compound, system, method, remark, result
reaction Sc(cyclo[CCHCHCHCH])Cp2* → ScCp2* + cyclo[CCHCHCHCH]* on Sc/Si-terminated ScSi(010) (axes c < a < b), -, harmonic transition-state theory on r²SCAN+rVV10//rev-vdW-DF2, "the same calculation in rev-vdW-DF2 missed its lab check on barriers; an adsorbate's ring lies on the surface, and has nearly left its metal; the saddle has no imaginary mode on a rigid slab; the barrier may be too low, as DFT didn't follow the whole path", base-10 logarithm of the forward reaction rate constant in s⁻¹ at 200 °C 2.8; base-10 logarithm of the forward reaction rate constant in s⁻¹ at 300 °C 4.6; base-10 logarithm of the forward reaction rate constant in s⁻¹ at 400 °C 5.9
reaction Ir(cod)(Cp)* → Ir(cyclo[CCHCHCHCH])(cod)* + H* on Ir(111) precovered with 1.2 (Cp) per nm², "1.61 nm² cell, cod: 1,5-cyclooctadiene", r²SCAN+rVV10//rev-vdW-DF2, the same calculation in rev-vdW-DF2 missed its lab check on clean surfaces' barriers; any barrier to entering the layer is left out, ETS relative to the gas-phase reactant -1.16 eV